Compound, Symmetry, Theory, Remark, Enthalpy of formation [eV per atom], experiment
K3Bi2 intermetallic, C2/c, r2SCAN, doubtful: it includes the strain energy of another functional's geometry, -0.5, -
titanium oxide (TiO2), P6422, SevenNet-l3i5 (machine-learned potential), -, -3.0, "TiO2 (phase not stated): formation enthalpy = -944.7 kJ/mol, or -3.264 eV/atom (298 K)"
Sc6Co16Si7, Fm-3m, PBE, -, -0.6, -
zirconium oxide (ZrO2), P3121, LDA, doubtful: it includes the strain energy of another functional's geometry, -3.4, ZrO2 (phase not stated): formation enthalpy = -258.2 kcal/mol (298 K)